r²SCAN predicts that LaPd$_4$Sn$_{12}$ (No. 204) has an ε$_1$ at 633 nm of -7.7 and an optical dielectric constant (imaginary part, 633 nm) of 32.
r²SCAN+rVV10 predicts that NH4CdCl3 (Pnma) has a valence-band separation E$_{v1}$ − E$_{v2}$ of 0.00 eV.
r²SCAN+rVV10 predicts that GaGe$_3$Cl$_7$ (No. 12) has a m$_h$* at 14° from [101] of 0.76 m₀, a hole effective mass along the b axis of 0.79 m₀ and a m$_h$* at 2° from [10$\bar{1}$] of 4.1 m₀.
r²SCAN gives Sr$_{10}$Cu$_5$W$_2$Mo$_3$O$_{30}$ (No. 2) a magnetic moment of 0.00 μB per atom.
r²SCAN gives RuIrGa2 (P4/mmm) an interband ε$_2$ at 0.5 eV of 31, an interband ε$_2$ at 0.75 eV of 19, an interband ε$_2$ at 1 eV of 9.9, an interband ε$_2$ at 1.25 eV of 7.6, an interband ε$_2$ at 1.5 eV of 8.1 and an interband ε$_2$ at 2 eV of 10.
r²SCAN gives NiPt$_5$ (No. 123) a shear modulus of 80.6 GPa, a Young's modulus (Y) of 219 GPa, a ν of 0.36, a mass per unit volume of 19.6 g/cc, a bulk modulus B of 255 GPa and a universal anisotropy index A^U of 0.45.
r²SCAN gives SrCu$_2$Ga$_5$ (No. 71) a zz component of the Sr electric-field-gradient tensor in its principal axis system of 2.61 ×10²¹ V/m², a quadrupole asymmetry parameter for strontium of 0.42, a magnitude of the Sr quadrupole coupling constant of 19.2 MHz, a highest pure quadrupole resonance frequency of strontium of 3.16 MHz, a zz component of the Cu electric-field-gradient tensor in its principal axis system of 1.11 ×10²¹ V/m² and a quadrupole asymmetry parameter for copper of 0.31.
r²SCAN predicts that V$_5$As$_3$ (No. 62) has a shortest V–As bond length of 2.50 Å.